Computed values

According to SevenNet-0 (machine-learned potential), Hf7Ta (space group Im-3m, No. 229) (remark: doubtful: the cell and its end members may not have kept one structure) has a ΔH_mix from the Im-3m end members Ta and Hf of 40.69 meV per atom.